DFT (r2SCAN) predicts that Na$_2$PtAl$_3$O$_6$ (R$\bar{3}$m, no. 166) has a minimum ħω_p over polarizations of 0.00 eV, a second-highest principal plasma energy divided by the highest of 1, a solar absorptance of a flat surface of 71 %, a visible light transmission (VLT) at 10 nm film thickness of 86 %, a Q$_{LSP}$ (−ε′/ε″) at 633 nm of 0.00 and a reflectance (633 nm) of 12 %. hybrid DFT (HSE06) predicts that Na$_9$RhSi$_6$O$_{18}$ (R3c, no. 161) has a theoretical lowest direct bandgap of 4.47 eV and a theoretical band gap with SOC of 4.36 eV. hybrid DFT (HSE06) predicts that Cu$_{12}$Si$_3$S$_8$ (Fm$\bar{3}$m, no. 225) has a theoretical bandgap of 1.9 eV. DFT (PBEsol) predicts that Mo$_3$N$_4$H (P3m1, no. 156) has a volumetric mass density of 7.62 g/cm3, a formation energy ΔE$_{cp}$ relative to the most competing phases of 101 meV/atom and a density of states at the Fermi level of 0.35 per eV per atom. DFT (r2SCAN) predicts that Zr6PtPb2 (P-62m) has a bulk modulus of 115 GPa. DFT (r2SCAN) gives Al$_2$Ti$_2$SnGeSiO$_{13}$ (P3, no. 143) (temperature: 300) a r2SCAN-BTE phonon thermal conductivity at 300 K, maximised over all directions of 13.62 W/m-K, an isotopically pure average lattice thermal conductivity at 300 K (r2SCAN, BTE) of 11.78 W/m-K, a r2SCAN BTE 4ph share of heat-carrying phonon scattering at T = 300 K of 7.0 %, a κ-weighted median phonon MFP (r2SCAN, BTE, 300 K) of 119.2 nm, a BTE-calculated LTC along the a axis at 300 K using r2SCAN of 13.62 W/m-K and a κ$_{ph}$(300 K) parallel to b from the Peierls–Boltzmann equation at the r²SCAN level of 13.62 W/m-K. r²SCAN+rVV10 gives ScGeSe$_3$ (R$\bar{3}$, no. 148) a volumetric mass density of 4.74 g/cm3, a formation energy ΔE$_{cp}$ relative to the most competing phases of 12 meV/atom and a cohesive energy of 4.39 eV per atom. hybrid DFT (HSE06) gives AuIrS$_2$ (R$\bar{3}$m, no. 166) a formation energy from the elements of -0.5 eV per atom.